We ran PBEsol on HSE06 geometries on P on C's site next to vanadium (V, which isn't a vacancy) on Si's site in 4H-SiC in P63mc (4H polytype, charge +1, spin 1/2, on the quasi-cubic site of C and the quasi-cubic site of Si, about Cs symmetry) and found that its net spin on all the C atoms is 0.07 electrons, its net spin on all the P atoms is 0.01 electrons, its net spin on all the Si atoms is 0.10 electrons and its net spin on all the V atoms is 0.82 electrons.
We ran r2SCAN on HSE06 geometries on O on C's site next to O on C's site in C in Fd-3m (charge -1, spin 1/2, about Cs symmetry) and found that its net spin on all the C atoms is 0.88 electrons and its net spin on all the O atoms is 0.12 electrons.
We ran HSE on C on O's site next to Hf on Zr's site in monoclinic ZrO2 in P21/c (charge +1, spin 1/2, on the O site with 3 Zr at a mean 2.09 Å, about C1 symmetry) and found that its net spin on all the C atoms is 0.71 electrons, its net spin on all the Hf atoms is 0.02 electrons, its net spin on all the O atoms is 0.22 electrons and its net spin on all the Zr atoms is 0.06 electrons.
When C on O's site next to Ca on Hf's site in monoclinic HfO2 in P21/c (charge -1, spin 1/2, on the O site with 3 Hf at a mean 2.08 Å, about C1 symmetry) is calculated with PBEsol on HSE06 geometries, the net spin on all the C atoms is 0.66 electrons, the net spin on all the Ca atoms is 0.00 electrons, the net spin on all the Hf atoms is 0.10 electrons and the net spin on all the O atoms is 0.24 electrons.